Calculated properties

Formula & Symmetry & System & Theory & Remark & Result & experiment \\
\hline
CrMo₂VO₆ & R3, no. 146 & neutral molybdenum interstitial, 40 atoms/cell & PBEsol+DMFT & - & maximum PM-phase persistent d-shell moment 1.905 Bohr magnetons; maximum instantaneous local moment of a d shell 2.353 Bohr magnetons & - \\
HfRh6Sn & P4/mmm & - & PBEsol & - & density of states within about 0.4 eV of the Fermi energy 0.941 states/eV per atom & - \\
Ga₃Fe₇ & C2/m, no. 12 & (110) surface plane, slab thickness = 10.5 Å & r2SCAN & doubtful & spin polarization near the Fermi level -34.95 % & - \\
Cu₄NiIr & P4/mmm, no. 123 & - & r2SCAN & - & ΔHf 0.1 eV per atom & - \\
MgCa₂Ba & P4mm, no. 99 & (110) surface plane, slab thickness = 5.8 Å & r2SCAN+SOC & - & E_vac − EF 2.6 eV & - \\
Ta₃ZrCa₃N₈ & R3̄m, no. 166 & neutral vacancy on the tantalum sublattice, 30 atoms/cell & HSE06 & - & density of states within about 0.4 eV of the Fermi energy 0.209 states/eV per atom & - \\
La₂GeI₂ & R3̄m, no. 166 & nanosheet, number of layers: 1 & r2SCAN+D3(BJ)-ATM & doubtful & hole eff. mass (directional harmonic avg.) 0.436 m0 & - \\
CoBaKH₆ & F4̄3m, no. 216 & silver on the potassium site, 1 in every 8 substituted & PBEsol & doubtful: the result may have an error that comes from the set-up or the analysis & mean distance between the dopant and its 12 nearest neighbours 2.593 Å & - \\
Ag₂Au₂La & I4/mmm, no. 139 & (100) surface plane, slab thickness = 4.0 Å & HISS & - & calculated energy gap 0.0 eV & - \\
PtMgLiSb & F4̄3m, no. 216 & - & vdW-DF3-opt1 & - & density of states within about 0.4 eV of the Fermi energy 0.157 states/eV per atom & - \\
Zn₃Zr₂Sc & P4/mmm, no. 123 & - & HSE06 & - & density of states within about 0.4 eV of the Fermi energy 0.521 states/eV per atom & - \\
ordered In₀.₅Ga₀.₅P & Cm, no. 8 & (010) surface plane, slab thickness = 4.0 Å & HISS & doubtful: it includes the strain energy of another functional's geometry & surface energy γ 0.6 J m⁻² & - \\
Ga₂Te₂S₃ & C2/m, no. 12 & - & BEEF-vdW & - & electron band mass 0.56 m0 & - \\
Al₂Mg₂Se₃Te₂ & P3̄m1, no. 164 & nanosheet, number of layers: 2 & LDA & - & ionization energy 5.0 eV & - \\
SnAu₃Sb₂ & I4/mmm, no. 139 & (100) surface plane, slab thickness = 6.0 Å & HISS & - & calculated energy gap 0.0 eV & - \\
Heusler GaNi₂Zr & - & (110) surface plane, slab thickness = 10.7 Å & HSE06 & - & E_vac − EF 3.8 eV & - \\
Ba2GaSnP & P-1 & - & r2SCAN & - & unit cell dimension a 4.600 Å; unit-cell edge length b 7.908 Å; c-axis length 10.12 Å & - \\
Zn₂LaSrSi₂ & - & thin film exposing the (112̄0) face, thickness: approx. 8 Å, indexing: ordered cell, substitution: Ce for outermost La & PBEsol & - & density of states within about 0.2 eV of the Fermi energy 1.044 states/eV per atom; spin polarization near the Fermi level 46.74 %; largest single-site spin moment (m_max) 0.755 Bohr magnetons & - \\
MoBa₂O₄ & I4/mmm, no. 139 & (001) surface plane, slab thickness = 13.5 Å & PBEsol & - & E_vac − EF 1.0 eV & - \\
Pd3NiCu2 & P4/mmm & (110) surface, 4.1 Å film & PBEsol+DMFT & - & maximum PM-phase persistent d-shell moment 0.933 Bohr magnetons; maximum instantaneous local moment of a d shell 1.047 Bohr magnetons & - \\
aluminum nitride & Fm3̄m, no. 225 & silver on the aluminum site, 1 in every 27 substituted & WC & doubtful: the moment doesn't fit the electron count, so bands are partly filled on this k-mesh & net spin magnetic moment per cell 1.515 Bohr magnetons; largest single-site spin moment (m_max) 0.471 Bohr magnetons & - \\
Nb₃Te₄ & P6₃/m, no. 176 & copper on the niobium site, 1 in every 12 substituted & r2SCAN & - & unit cell dimension a 10.84 Å; c-axis length 3.737 Å; mean distance between the dopant and its 8 nearest neighbours 2.938 Å; change in cell volume per atom 1.293 % & - \\
PtRh₂Ru & I4/mmm, no. 139 & zinc on the platinum site, 20% Zn substitution & HSE06 & - & density of states within about 0.4 eV of the Fermi energy 0.744 states/eV per atom & - \\
AlNaSe₂ & I4/mcm, no. 140 & - & optB86b-vdW & doubtful: it includes the strain energy of another functional's geometry & ΔHf -1.1 eV per atom & - \\
Ga₂Ti₆C & Fm3̄m, no. 225 & - & PBEsol+DMFT & - & maximum PM-phase persistent d-shell moment 0.271 Bohr magnetons; maximum instantaneous local moment of a d shell 1.631 Bohr magnetons; ratio of the quasiparticle effective mass to the band mass 1.240 & - \\
MnFe₂GeN & I4/mcm, no. 140 & (100) surface plane, slab thickness = 5.1 Å & PBEsol & not the ground state; doubtful & density of states within about 0.2 eV of the Fermi energy 1.045 states/eV per atom; largest single-site spin moment (m_max) 1.972 Bohr magnetons & - \\
SnSi11 & C222 & neutral Si vacancy (site 4 of 5), 24-atom cell, Sn-rich & PBEsol & - & energy of formation 3.1 eV & - \\
Co₃Nb & Pmmn, no. 59 & - & PBEsol+DMFT & - & maximum PM-phase persistent d-shell moment 0.353 Bohr magnetons; maximum instantaneous local moment of a d shell 1.739 Bohr magnetons; ratio of the quasiparticle effective mass to the band mass 1.573 & - \\
CoMg₂Br₆ & P3̄1m, no. 162 & nanosheet, number of layers: 2 & rev-vdW-DF2 & - & total magnetic moment per atom 0.3 Bohr magnetons per atom & - \\
ordered Sn₀.₅Ge₀.₂₅Si₀.₂₅ & P6̄m2, no. 187 & - & BEEF-vdW & - & density of states within about 0.4 eV of the Fermi energy 0.059 states/eV per atom & - \\
Y6PSe3S2 & C2/m & - & r2SCAN & - & minimum nearest-neighbour distance 2.715 Å & - \\
chalcopyrite cadmium germanium phosphide & - & - & DD-PBE0 & - & calculated widest band gap in the vicinity of the Fermi level 1.340 eV; calculated HOMO-LUMO energy gap ΔEHL 1.340 eV & band gap 1.8 eV (chalcopyrite, 298 K) \\